Simulation summary

r2SCAN with half a core hole predicts that an O atom (neighbours Ga at 1.86 Å (which has 4 O), In at 2.25 Å (5 O), In at 2.35 Å (6 O), In at 2.41 Å (6 O); 2.4 Å from the defect) at an O vacancy (charge 0; the missing O was bonded to 1 In and 2 Ga; nearest metals Ga at 1.7 Å, Ga at 2.0 Å, In at 2.4 Å, In at 2.9 Å and Ga at 3.7 Å) in amorphous In-Ga oxide (In:Ga = 2:1) (1 eV broadening, energy scale calibrated to ZnO's measured peak) (remark: not checked against measurements; a learned potential made the glass; it may ionize in a larger cell) has a X-ray absorption cross-section σ at O K-edge peak 1 of 3 of 1.52 Mb, an O K-edge XAS peak cross-section (peak 2 of 3) of 0.85 Mb and an O K-edge XANES peak cross-section (peak 3 of 3) of 0.50 Mb.
r2SCAN with half a core hole predicts that an O atom (of a hydroxyl; neighbours Ga at 1.88 Å (which has 4 O), Zn at 2.00 Å (5 O); H at 0.966 Å; 0.97 Å from the defect) at interstitial H (charge +1; as a hydroxyl; nearest metals Ga at 2.4 Å, Zn at 2.4 Å, Ga at 3.0 Å, Zn at 3.1 Å and Zn at 3.5 Å) in amorphous Ga-Zn oxide (Ga:Zn = 1:1) (1 eV broadening, energy scale calibrated to ZnO's measured peak) (remark: not checked against measurements; a learned potential made the glass) has a X-ray absorption cross-section σ at O K-edge peak 1 of 2 of 1.67 Mb and an O K-edge XAS peak cross-section (peak 2 of 2) of 0.66 Mb.
r2SCAN with a full core hole predicts that an O atom (neighbours In at 2.02 Å (which has 5 O), In at 2.06 Å (5 O), In at 2.10 Å (6 O)) in amorphous 3:2:1 indium-gallium-zinc oxide (defect-free, melt-quenched sample 7, broadened by 1 eV, energy scale aligned to the experimental peak of ZnO) (remark: not checked against measurements; a learned potential made the glass) has a X-ray absorption cross-section σ at O K-edge peak 1 of 3 of 0.89 Mb, an O K-edge XAS peak cross-section (peak 2 of 3) of 0.95 Mb and an O K-edge XANES peak cross-section (peak 3 of 3) of 0.40 Mb.
r2SCAN with a full core hole gives an O atom (of a hydroxyl; neighbours Ga at 2.05 Å (which has 5 O), In at 2.20 Å (6 O), In at 2.47 Å (5 O); H at 1.000 Å; 1.0 Å from the defect) at interstitial H (charge +1; as a hydroxyl; nearest metals Ga at 2.4 Å, In at 2.6 Å, In at 2.7 Å, In at 2.9 Å and In at 3.1 Å) in amorphous indium gallium oxide with an atomic In:Ga ratio of 3:1 (broadening = 1 eV, energy calibrated to expt. ZnO peak) (remark: not checked against measurements; a learned potential made the glass) a X-ray absorption cross-section σ at O K-edge peak 1 of 2 of 0.86 Mb and an O K-edge XAS peak cross-section (peak 2 of 2) of 1.42 Mb.
LAK with a full core hole on r2SCAN geometries predicts that an O atom (neighbours Ga at 1.83 Å (which has 5 O), Zn at 2.09 Å (5 O), In at 2.10 Å (6 O)) in amorphous 2:3:1 indium-gallium-zinc oxide (defect-free, melt-quenched sample 5, broadened by 1 eV, energy scale aligned to the experimental peak of ZnO) (remark: not checked against measurements; a learned potential made the glass) has a X-ray absorption cross-section σ at O K-edge peak 1 of 4 of 0.99 Mb, an O K-edge XAS peak cross-section (peak 2 of 4) of 0.59 Mb, an O K-edge XANES peak cross-section (peak 3 of 4) of 0.62 Mb and an O K-edge XAS intensity at the top of peak 4 of 4 (as a cross section) of 0.38 Mb.
r2SCAN with a full core hole gives an O atom (neighbours Zn at 1.91 Å (which has 4 O), Ga at 1.95 Å (5 O), Zn at 2.01 Å (4 O), Zn at 2.02 Å (5 O)) in amorphous gallium zinc oxide with an atomic Ga:Zn ratio of 1:2 (defect-free, melt-quenched sample 4, broadened by 1 eV, energy scale aligned to the experimental peak of ZnO) (remark: not checked against measurements; a learned potential made the glass) a X-ray absorption cross-section σ at O K-edge peak 1 of 3 of 1.18 Mb, an O K-edge XAS peak cross-section (peak 2 of 3) of 0.91 Mb and an O K-edge XANES peak cross-section (peak 3 of 3) of 0.78 Mb.
r2SCAN with a full core hole predicts that an O atom (neighbours Ga at 1.82 Å (which has 4 O), Ga at 1.92 Å (5 O), Ga at 1.94 Å (4 O); 2.7 Å from the defect) at an O vacancy (charge 0; the missing O was bonded to 2 Ga and 1 Zn; nearest metals Zn at 1.5 Å, Ga at 1.6 Å, Ga at 1.8 Å, Ga at 3.1 Å and Ga at 3.3 Å) in amorphous Ga-Zn oxide (Ga:Zn = 2:1) (1 eV broadening, energy scale calibrated to ZnO's measured peak) (remark: not checked against measurements; a learned potential made the glass) has a X-ray absorption cross-section σ at O K-edge peak 1 of 2 of 1.27 Mb and an O K-edge XAS peak cross-section (peak 2 of 2) of 0.84 Mb.
r2SCAN with half a core hole predicts that an O atom (neighbours Zn at 1.92 Å (which has 4 O), Zn at 1.93 Å (4 O), Zn at 1.95 Å (4 O), Zn at 1.99 Å (4 O)) in amorphous indium zinc oxide with an atomic In:Zn ratio of 2:1 (defect-free, melt-quenched sample 3, broadened by 1 eV, energy scale aligned to the experimental peak of ZnO) (remark: not checked against measurements; a learned potential made the glass) has a σ_abs at the only O K-edge peak of 1.48 Mb.
LAK with a full core hole on r2SCAN geometries gives an O atom (neighbours Ga at 1.89 Å (which has 5 O), Zn at 1.90 Å (4 O), Zn at 1.91 Å (5 O); 3.95 Å from the defect) at an O vacancy (charge 0; the missing O was bonded to 1 In and 3 Zn; nearest metals Zn at 1.5 Å, In at 1.9 Å, Zn at 2.3 Å, Zn at 2.5 Å and Zn at 3.7 Å) in amorphous 2:1:2 indium-gallium-zinc oxide (broadening = 1 eV, energy calibrated to expt. ZnO peak) (remark: not checked against measurements; a learned potential made the glass) a X-ray absorption cross-section σ at O K-edge peak 1 of 5 of 0.90 Mb, an O K-edge XAS peak cross-section (peak 2 of 5) of 0.95 Mb, an O K-edge XANES peak cross-section (peak 3 of 5) of 0.65 Mb, an O K-edge XAS intensity at the top of peak 4 of 5 (as a cross section) of 0.56 Mb and an O K-edge XAS intensity at the top of peak 5 of 5 (as a cross section) of 0.40 Mb.
LAK with a full core hole on r2SCAN geometries predicts that an O atom (neighbours In at 2.03 Å (which has 5 O), In at 2.06 Å (6 O), In at 2.12 Å (6 O)) in In₂O₃ (amorphous) (defect-free, melt-quenched sample 6, broadened by 1 eV, energy scale aligned to the experimental peak of ZnO) (remark: not checked against measurements; a learned potential made the glass) has a X-ray absorption cross-section σ at O K-edge peak 1 of 4 of 0.71 Mb, an O K-edge XAS peak cross-section (peak 2 of 4) of 0.80 Mb, an O K-edge XANES peak cross-section (peak 3 of 4) of 0.63 Mb and an O K-edge XAS intensity at the top of peak 4 of 4 (as a cross section) of 0.54 Mb.
r2SCAN with half a core hole gives an O atom (neighbours Zn at 1.93 Å (which has 4 O), Zn at 1.95 Å (4 O), In at 2.10 Å (5 O), Zn at 2.31 Å (4 O)) in low-density non-crystalline InGaZnO₄ (mass density 5.24 g/cm³) (defect-free, melt-quenched sample 8, broadened by 1 eV, energy scale aligned to the experimental peak of ZnO) (remark: not checked against measurements; a learned potential made the glass) a X-ray absorption cross-section σ at O K-edge peak 1 of 3 of 1.35 Mb, an O K-edge XAS peak cross-section (peak 2 of 3) of 0.71 Mb and an O K-edge XANES peak cross-section (peak 3 of 3) of 0.58 Mb.
r2SCAN with half a core hole gives an O atom (neighbours Ga at 1.85 Å (which has 5 O), Ga at 1.93 Å (5 O), In at 2.11 Å (5 O)) in amorphous 1:4:1 indium-gallium-zinc oxide (defect-free, melt-quenched sample 7, broadened by 1 eV, energy scale aligned to the experimental peak of ZnO) (remark: not checked against measurements; a learned potential made the glass) a X-ray absorption cross-section σ at O K-edge peak 1 of 3 of 1.10 Mb, an O K-edge XAS peak cross-section (peak 2 of 3) of 1.11 Mb and an O K-edge XANES peak cross-section (peak 3 of 3) of 0.50 Mb.
LAK with a full core hole on r2SCAN geometries predicts that an O atom (neighbours Ga at 1.81 Å (which has 4 O), Zn at 1.93 Å (4 O), Zn at 1.96 Å (4 O)) in amorphous gallium zinc oxide with an atomic Ga:Zn ratio of 1:5 (defect-free, melt-quenched sample 4, broadened by 1 eV, energy scale aligned to the experimental peak of ZnO) (remark: not checked against measurements; a learned potential made the glass) has a X-ray absorption cross-section σ at O K-edge peak 1 of 3 of 0.98 Mb, an O K-edge XAS peak cross-section (peak 2 of 3) of 0.90 Mb and an O K-edge XANES peak cross-section (peak 3 of 3) of 0.43 Mb.
r2SCAN with half a core hole gives an O atom (neighbours Ga at 1.81 Å (which has 4 O), Ga at 1.88 Å (4 O), Ga at 1.88 Å (5 O)) in amorphous gallium zinc oxide with an atomic Ga:Zn ratio of 5:1 (defect-free, melt-quenched sample 5, broadened by 1 eV, energy scale aligned to the experimental peak of ZnO) (remark: not checked against measurements; a learned potential made the glass) a X-ray absorption cross-section σ at O K-edge peak 1 of 2 of 1.13 Mb and an O K-edge XAS peak cross-section (peak 2 of 2) of 1.17 Mb.
r2SCAN with a full core hole gives an O atom (neighbours Ga at 1.86 Å (which has 4 O), Ga at 1.91 Å (4 O), In at 2.16 Å (5 O)) in amorphous indium gallium oxide with an atomic In:Ga ratio of 1:2 (defect-free, melt-quenched sample 1, broadened by 1 eV, energy scale aligned to the experimental peak of ZnO) (remark: not checked against measurements; a learned potential made the glass) a X-ray absorption cross-section σ at O K-edge peak 1 of 3 of 1.34 Mb, an O K-edge XAS peak cross-section (peak 2 of 3) of 0.85 Mb and an O K-edge XANES peak cross-section (peak 3 of 3) of 0.77 Mb.
r2SCAN with half a core hole predicts that an O atom (of a hydroxyl; neighbours Ga at 1.87 Å (which has 4 O), Ga at 1.98 Å (5 O); H at 0.967 Å; 0.97 Å from the defect) at interstitial H (charge +1; as a hydroxyl; nearest metals Ga at 2.4 Å, Ga at 2.4 Å, Ga at 2.8 Å, Ga at 3.0 Å and Ga at 3.3 Å) in Ga₂O₃ (amorphous) (broadening = 1 eV, energy calibrated to expt. ZnO peak) (remark: not checked against measurements; a learned potential made the glass) has a X-ray absorption cross-section σ at O K-edge peak 1 of 5 of 1.14 Mb, an O K-edge XAS peak cross-section (peak 2 of 5) of 1.07 Mb, an O K-edge XANES peak cross-section (peak 3 of 5) of 1.08 Mb, an O K-edge XAS intensity at the top of peak 4 of 5 (as a cross section) of 0.80 Mb and an O K-edge XAS intensity at the top of peak 5 of 5 (as a cross section) of 0.57 Mb.